At the PBEsol ΔSCF on r2SCAN+rVV10 geometries level, a surface Ru atom (bonded to H and 9 Ru, and to C and Si of the adsorbate; 0.1 Å above the adsorbate-free surface's top heavy atom; one of 2 alike) beside the adsorbed product of the step SiMe3(NMe2) → SiMe3* + NMe2* on bare Ru(0001) surface (θ = 0.99 nm⁻²) (remark: its lab check passed, but had no case like this; the product may have lower forms) shows a Ru 3d5/2 binding energy (referenced to the Fermi level, calibrated to one measured line) of 279.77 eV and a Ru 3d5/2 binding energy shift relative to the substrate peak of -0.22 eV.